Calculated properties

Q: What does r2SCAN give for ZrCoSi in Pnma?
A: The shear modulus G is 96 GPa and the E-modulus is 241 GPa.

Q: What does r²SCAN+U give for Co4O5 in #12?
A: The maximum local magnetic moment is 2.70 μ_B and the magnetization is 0.00 T.

Task: estimate the r²SCAN+U result for O6Pb2TcV in #12.
Answer: calculated minimum vertical gap between the valence and conduction bands 0.71 eV

As measured, GaMnNi2 (Fm-3m) has a density of 8.13 g/cm³ (single crystal).
Q: What does r2SCAN give for GaMnNi2 in #139?
A: The ρ_calc is 8.38 g/cm3, the energy relative to competing phases is -38 meV atom⁻¹, the E_coh per atom is 4.23 eV atom⁻¹ and the DOS at the Fermi level is 0.35 per eV per atom.

Task: estimate the r2SCAN result for FeZn3 in #194.
Answer: volume 13.2 Å3/atom

Q: What does HSE06 give for AgReN2 in P63/mmc?
A: The calculated minimum vertical gap between the valence and conduction bands is 1.80 eV.

Task: estimate the r²SCAN+U result for Li3O8TiV3 in #166 (remark: the magnetic order is undecided).
Answer: net magnetic moment μ 0.13 μ_B/atom

Task: estimate the r2SCAN result for CsCu3O2 in #164.
Answer: shear modulus G 10 GPa and E-modulus 26 GPa

Q: What does diffusion Monte Carlo on cohesion (with LDA's fixed nodes, against r²SCAN+rVV10) give for As2Ca2Mg2O in #139?
A: The cohesive energy correction ΔE_coh from diffusion quantum Monte Carlo is -0.36 eV atom⁻¹.

Q: What does r2SCAN give for B12La3Ni2Si2 in #139?
A: The K_0 is 162 GPa.

Q: What does vdW-DF3-opt2 give for BiBrMgO2 in #11?
A: The ρ_calc is 5.89 g/cm3 and the energy relative to competing phases is 103 meV atom⁻¹.

Q: What does r2SCAN give for Li3Mn3GeAs2 in P-62m?
A: The enthalpy of formation is -0.50 eV atom⁻¹.

Q: What does r2SCAN give for Co2BeB2 in P4/mbm?
A: The net magnetic moment μ is 0.36 μ_B/atom.

Task: estimate the r²SCAN+rVV10 result for Br3PbRb in #62.
Answer: enthalpy of formation -1.46 eV atom⁻¹

Q: What does r²SCAN+U give for HfO3Yb in #62 (spin-paired calculation)?
A: The volume is 12.7 Å3/atom.

Task: estimate the scattering in proportion to the density of states in r²SCAN with spin-orbit coupling result for Ca2Ge in #225 (temperature: 900).
Answer: thermopower of the undoped material at 900 K with DOS-proportional scattering -539 uV/K